Computed values

Hf2Si [I4/mcm] | r²SCAN (remark: without LO-TO splitting) | highest optical phonon frequency at Γ: 349 cm-1
Ca2SnO2S2 [#12] | r²SCAN (remark: without LO-TO splitting) | highest optical phonon frequency at Γ: 595 cm-1
K3Ca(CO3)(PO4) [P21/m] | r²SCAN (remark: has imaginary modes; without LO-TO splitting) | highest optical phonon frequency at Γ: 1494 cm-1
C12H12F4O8Zn [P-1] | r2SCAN+rVV10 (remark: without LO-TO splitting) | highest optical phonon frequency at Γ: 3154 cm-1
ScSbO3 [#160] | r²SCAN (remark: without LO-TO splitting) | highest optical phonon frequency at Γ: 669 cm-1
titanium tin oxide (TiSn3O8) [#71] | r²SCAN (remark: without LO-TO splitting) | highest optical phonon frequency at Γ: 772 cm-1
Ca4Al6O12S [#217] | r²SCAN (remark: without LO-TO splitting) | highest optical phonon frequency at Γ: 894 cm-1
orthorhombic LaLuO3 | r²SCAN (remark: without LO-TO splitting) | highest optical phonon frequency at Γ: 633 cm-1
magnesium gallium telluride (MgGa2Te4) [#166] | r2SCAN+rVV10 (remark: without LO-TO splitting) | highest optical phonon frequency at Γ: 263 cm-1
C4H6MnN6O3 [#14] | r2SCAN+rVV10 (remark: without LO-TO splitting) | highest optical phonon frequency at Γ: 3696 cm-1
nickel iridium fluoride (NiIrF6) [#148] | r2SCAN+U (remark: without LO-TO splitting) | highest optical phonon frequency at Γ: 633 cm-1
yttrium rhodium fluoride (YRhF6) [#148] | r²SCAN (remark: without LO-TO splitting) | highest optical phonon frequency at Γ: 608 cm-1